HfTa2Mn3 (P4/mmm), (110) surface, 8.6 Å film / r2SCAN+rVV10 (remark: doubtful: it includes the strain energy of another functional's geometry) / surface energy: 2.77 J/m2
TiNb3 (P4/mmm), Sc-on-Nb substitution (next to 4 Nb and 4 Ti), 8.33% Sc / HSE06 / density of states within about 0.4 eV of the Fermi level: 1.115 states/eV per atom